Computed values

When Li2ZnBr2Cl2 (Cmm2) is calculated with r2SCAN, the heat of formation is -1.7 eV atom⁻¹.
We ran PBEsol on Sc2SnSe2S2 (Cm) and found that its heat of formation is -1.4 eV atom⁻¹.
When InSeS2 (P1) is calculated with PET-OMat-S+D3(BJ) (machine-learned potential), the heat of formation is -0.3 eV atom⁻¹.
We ran PBEsol on BaSrCdTeO6 (Cm) and found that its heat of formation is -2.0 eV atom⁻¹.
When Ba2SrPbPt2O6 (Cm) is calculated with BLYP (remark: doubtful: it includes the strain energy of another functional's geometry), the heat of formation is -1.9 eV atom⁻¹.
When W3Nb (Ama2) is calculated with SevenNet-l3i5 (machine-learned potential), the heat of formation is 0.0 eV atom⁻¹.
When RuRh2Ga3 (P4/mmm) is calculated with PET-OMat-S (machine-learned potential), the heat of formation is -0.6 eV atom⁻¹.
We ran PET-MAD-S 1.6 (machine-learned potential) on Sn2Si5C (Cmm2) and found that its heat of formation is 0.3 eV atom⁻¹.
We ran r2SCAN+SOC on Y4Hf3ZrSb4 (C2/m) (remark: doubtful: it includes the strain energy of another functional's geometry) and found that its heat of formation is -0.9 eV atom⁻¹.
We ran PET-OMAD-S (machine-learned potential) on SrCa2Sb2 (P-3m1) and found that its heat of formation is -1.0 eV atom⁻¹.
We ran PET-OMAD-S (machine-learned potential) on ordered Ga0.8Al0.2N (I-4) and found that its heat of formation is -0.8 eV atom⁻¹.
When BaSr2Pb3SeS5 (Cm) is calculated with r2SCAN, the heat of formation is -1.6 eV atom⁻¹.
We ran PBEsol on Ba2Ag2SeTeF2 (P4mm) and found that its heat of formation is -2.0 eV atom⁻¹.
We ran r2SCAN on LaRh2B2C (I4/mmm) and found that its heat of formation is -0.7 eV atom⁻¹.
We ran PET-OMAD-S (machine-learned potential) on PtPd (P-6m2) and found that its heat of formation is 0.0 eV atom⁻¹.
When Nb4AlSiN2 (P-6m2) is calculated with PBEsol, the heat of formation is -0.8 eV atom⁻¹.